Simulation summary

r²SCAN on HSE06 geometries gives a Li–As defect pair (LiGa–AsN) in GaN (charge -1, spin 1/2, about C3v symmetry, nucleus: Ga with 4 N at 1.89 to 1.97 Å, 3.57 Å from the atom with the most spin, mean of 6 alike) a quadrupole coupling eQVzz/h of ⁶⁹Ga of -19.5 MHz and a net spin on the atom (in its Voronoi cell) of -0.002 electrons.
DD-PBE0 on HSE06 geometries predicts that Ca on Ga's site next to Si on Ga's site in beta-Ga2O3 in C2/m (charge +1, spin 1/2, on the Ga site with 4 O at a mean 1.84 Å and the Ga site with 6 O at a mean 2.00 Å, about C1 symmetry, nucleus: Ga with 6 O at 1.93 to 2.06 Å, 2.06 Å from the atom with the most spin) has a quadrupole coupling eQVzz/h of ⁶⁹Ga of 15.4 MHz and a net spin on the atom (in its Voronoi cell) of -0.005 electrons.